DFT results

| crystal | space group | method | remark | formation energy [eV/atom] | lab value |
|---|---|---|---|---|---|
| As₂Sn₂O₇ | Fd3̄m, cubic | PBEsol | - | -1.17 | - |
| CoNiSnSi | P4mm, tetragonal | LDA | - | -0.21 | - |
| Te3Cl2 | P21/c | PBE+D3(BJ) | - | -0.35 | formation enthalpy -154 kJ/mol (298 K, e.m.f. of galvanic cells) |
| CSi9 | I-4m2 | PET-OMAD-S (machine-learned potential) | - | 0.14 | - |
| SnPbSSe | R3m, rhombohedral | revPBE | doubtful: it includes the strain energy of another functional's geometry | -0.50 | - |
| Fe₅Mn₃Pt₂ | R3̄m, rhombohedral | PET-OMat-S (machine-learned potential) | - | 0.06 | - |
| NiFe₇B₄ | Cmm2, orthorhombic | vdW-DF-cx | doubtful: it includes the strain energy of another functional's geometry | -0.37 | - |
| CuGaAl | R3̄m, rhombohedral | RPBE | doubtful: it includes the strain energy of another functional's geometry | -0.03 | - |
| Ni₄GeSi₃ | Pm, monoclinic | PBE | - | -0.44 | - |
| Pb₂SiGe₃ | P3m1, trigonal | PBE | - | 0.22 | - |
| MoTeO₆ | Pmn2₁, orthorhombic | LDA | doubtful: it includes the strain energy of another functional's geometry | -1.46 | - |
| SrCuOTe | Cmcm | MACE-MPA-0 (machine-learned potential) | doubtful: it relaxed to a cell whose proportions differ from the given one's by over 8% | -1.16 | - |
| Fe₂Ge₃ | P4̄c2, tetragonal | PBE | doubtful: it includes the strain energy of another functional's geometry | -0.11 | - |
| chalcopyrite zinc tin phosphide | - | optB86b-vdW | doubtful: it includes the strain energy of another functional's geometry | -0.19 | formation enthalpy -86.6 kJ/mol |
| Ga₆Al₂NP₇ | Pm, monoclinic | PBE | - | -0.41 | - |
| yttrium niobate | Cmmm, orthorhombic | MACE-MPA-0 (machine-learned potential) | - | -3.14 | - |